## orthorhombic HfZn (110) (#63)
PBEsol results
E_surf: 1.9 J m-2